Calculations on a substitutional In impurity at the Sn site (In_Sn) in AgCuHgSnS₄ (space group I-4) (1/4 substitution) with MS-B86bl (remark: doubtful: it includes the strain energy of another functional's geometry) yield a substitution energy of -0.16 eV. With r2SCAN+SOC, we obtain for Zr₆RuInSi (space group P-6) a formation energy of -0.50 eV per atom. Calculations on a (0001) film of MgGa₂ (ca. 10 Å thick) with DFT-PBEsol yield a calculated band gap of 0.00 eV. With HSE12s, we obtain for K₂H₂VOF₅ (space group C2/c) a calculated gap between filled and empty levels of 4.797 eV and a largest spin moment on one atom of 1.647 μB. With optB88-vdW, we obtain for S substituting for Se (site 5 of 6) in W2Se3Te (space group P1) (1 in 12) a calculated widest gap near the Fermi level of 0.901 eV and a calculated gap between filled and empty levels of 0.901 eV. With r2SCAN+rVV10, we obtain for a neutral Ti-on-Ta antisite in TiTaC (space group P3m1) (27-atom cell, from the pure elements) (remark: doubtful: it includes the strain energy of another functional's geometry) a formation energy of -0.04 eV. Calculations on a neutral Cu monovacancy (V_Cu) (site 1 of 3) in Ba₂Cu₄SnSb₃ (space group P-4m2) (30 atoms/cell) with r2SCAN+SOC yield a density of states within about 0.4 eV of the Fermi level of 0.365 states/eV per atom. With DFT-PBEsol, we obtain for BaMgAsH (space group P4/nmm) a lowest optical phonon at the zone centre (negative if imaginary) of 74.71 cm⁻¹, a mean electronic relative permittivity of 7.824 and a long-wavelength refractive index (mean over directions) of 2.797. With DFT-r2SCAN, we obtain for the (110) surface of AuZn4Ga (space group P4/mmm) (4.8 Å film) a surface energy of 0.54 J/m². Calculations on Ag₂In₂STeSe₂ (space group C2) with PET-OMat-S (machine-learned potential) yield a shear modulus (Hill average) of 14.41 GPa, a Young's modulus (Hill average) of 38.82 GPa, a highest zone-centre vibration of the computed cell of 272.4 cm⁻¹, an energy of mixing from Ag2In2STe3 and Ag2In2SSe3 in the C2 structure of 3.375 meV/atom, a Poisson's ratio (Hill average) of 0.347 and a longitudinal speed of sound in a polycrystal of 3.377 km/s. Calculations on a substitutional Zr impurity at the Er site (Zr_Er) in C15 ErPt₂ (1/8 substitution) with DFT-HSE06 (remark: not the ground state) yield a spin polarisation near the Fermi level of -0.96 % and a largest spin moment on one atom of 3.042 μB. Calculations on Ca2RuGa3 (space group P63/mmc) with DFT-PBEsol yield a bulk modulus of 76 GPa. Calculations on Cu substituting for Ge in GeS2 (space group P42/nmc) (1 in 8) with rev-vdW-DF2 (remark: doubtful) yield a net spin moment of the cell of 0.261 μB and a largest spin moment on one atom of 0.060 μB. With DFT-r2SCAN, we obtain for Ga6PSb5 (space group Pm) a density of states within about 0.4 eV of the Fermi level of 0.035 states/eV per atom. Calculations on a substitutional Pb impurity at the Sc site (Pb_Sc) in CrB-type ScSi (space group Cmcm) (1/14 substitution) with DFT (LDA) yield a density of states within about 0.4 eV of the Fermi level of 0.548 states/eV per atom. With BEEF-vdW, we obtain for a substitutional Sn impurity at the Al site (Sn_Al) (site 2 of 3) in La₂Au₃AgAl₄ (space group C222) (1/12 substitution) a density of states within about 0.4 eV of the Fermi level of 0.543 states/eV per atom.